DFT results

Within DFT-r2SCAN, SrZn$_{2}$GaAl (I4mm) is found to have an interband ε2 (0.5 eV) of 35, an interband ε2 (0.75 eV) of 21, an interband ε2 (1 eV) of 14, an interband ε2 (1.25 eV) of 15, an interband ε2 (1.5 eV) of 16 and an interband ε2 (2 eV) of 18.

Within DFT-r2SCAN, Rh2AuBi2 (P4/mbm) is found to have a volume of 19.8 Å³/atom.

CdBiSb (C2/m) was studied in r2SCAN+rVV10, where its absorption of a small sphere in water (400 to 700 nm) equals 10 μm²/μm³ and its absorption of a small sphere in water (700 to 1350 nm) equals 1.7 μm²/μm³.

Within r2SCAN+rVV10, C$_{12}$H$_{21}$NO (P-1) is found to have a mean Bader basin volume (C) of 8.0 Å³, a mean Bader basin volume (H) of 6.5 Å³, a mean Bader basin volume (O) of 15.7 Å³ and a mean Bader basin volume (N) of 23.0 Å³.